DFT results

* Al2CuAg in No. 99: PBEsol cell parameter a 2.800 Å, cell parameter along the c axis 7.577 Å, ρ 6.298 g/cm³, average nearest-neighbor distance 2.663 Å, shortest center-to-vertex distance in the Ag coordination polyhedron 2.752 Å, longest Ag–neighbour distance in the first coordination sphere 2.808 Å
* Al2InScO6 in No. 164: PBEsol cell parameter a 3.240 Å, cell parameter along the c axis 11.70 Å, ρ 4.836 g/cm³, average nearest-neighbor distance 1.925 Å, shortest center-to-vertex distance in the In coordination polyhedron 2.171 Å, longest In–neighbour distance in the first coordination sphere 2.171 Å
* NaCrO2 in C2/m, -1.5% biaxial strain in the (001) plane: PBEsol cell parameter a 4.970 Å, b-axis length 2.936 Å, cell parameter along the c axis 5.635 Å, ρ 4.537 g/cm³, average nearest-neighbor distance 2.072 Å, shortest center-to-vertex distance in the Na coordination polyhedron 2.315 Å
* Al5Cu in No. 59: r2SCAN cell parameter a 2.836 Å, b-axis length 13.78 Å, cell parameter along the c axis 4.643 Å, ρ 3.632 g/cm³, average nearest-neighbor distance 2.683 Å, shortest center-to-vertex distance in the Cu coordination polyhedron 2.660 Å
* Zn2GeSiN4 in No. 7, +3% biaxial strain in the (010) plane: PBEsol cell parameter a 5.263 Å, b-axis length 5.245 Å, cell parameter along the c axis 8.365 Å, ρ 5.311 g/cm³, average nearest-neighbor distance 1.854 Å, shortest center-to-vertex distance in the Zn coordination polyhedron 2.058 Å
* Hf2Nb in P-3m1, at 1 GPa: PBE cell parameter a 3.206 Å, cell parameter along the c axis 14.22 Å, ρ 11.80 g/cm³, average nearest-neighbor distance 2.934 Å, shortest center-to-vertex distance in the Hf coordination polyhedron 2.974 Å, longest Hf–neighbour distance in the first coordination sphere 3.206 Å
* Ta2LiS4, sheet: PBEsol cell parameter a 3.317 Å, average nearest-neighbor distance 2.469 Å, thickness t measured between outermost atomic centres 9.496 Å
* Sr2HfTiO6 in Amm2: PBE cell parameter a 8.011 Å, b-axis length 5.784 Å, cell parameter along the c axis 5.846 Å, ρ 6.101 g/cm³, average nearest-neighbor distance 2.086 Å